compound, space group, system, method, maximum long-time d-shell magnetic moment in the paramagnetic phase [μB], max. instantaneous d moment [μB]
In3Cu12Fe, No. 123, "+4.5% uniaxial strain along [100], other dimensions held", PBEsol+DMFT, 2.447, 2.647